## Ba2CuAuO4 [P4/mmm]
HSE06 results
average DOS within approximately ±0.4 eV of the Fermi level: 0.294 states/eV per atom
largest atomic spin magnetic moment: 0.581 Bohr magnetons